Computed values

Within hybrid DFT (HSE06), Fe on Al's site in Al8SbAs7 (F-43m) (an ordered alloy, on the 16e site with 3 As + 1 Sb neighbours at a mean 2.49 Å) (remark: this method missed its lab check on levels) is found to have a zero phonon line (electron capture at charge 0) of 0.88 eV, a relaxation energy (electron capture at charge 0) of 0.10 eV, an emission peak if radiative (electron capture at charge 0) of 0.79 eV and an emission width at 300 K (electron capture at charge 0) of 0.17 eV.
The reaction WCl4* → WCl3* + Cl* (further dissociation; following WCl5 → WCl4* + Cl*; the grafted W is bonded to seven Cu of the surface) on bare Cu(111) (0.88 nm² cell) was studied in r²SCAN+rVV10, where its Bader charge of the reacting Cu atom at the transition state equals 0.11 e, its Bader charge of the reacting W atom at the transition state equals 1.49 e and its Bader charge of the reacting Cl atom at the transition state equals -0.55 e.